Computed values

* Ba₂CaH₆ [P-6m2, #187]: r2SCAN+rVV10 mean atomic volume 15.5 Å3/atom
* AgVMoTeO8 [P21/c]: r2SCAN formation energy from the elements -1.69 eV/atom
* LaErPt₄ [F-43m, #216]: PBEsol mean atomic volume 18.7 Å3/atom
* W5ReSi12 [Cmme], (100) surface: the study of adsorption in HSE06+D4 (starting from r2SCAN's structures) (remark: on one of two sides that nearly tie) E_ads(H) from HSE06+D4 -0.74 eV, E_ads(Cl) from HSE06+D4 -1.52 eV, E_ads(H) − E_ads(Cl) (HSE06+D4) 0.79 eV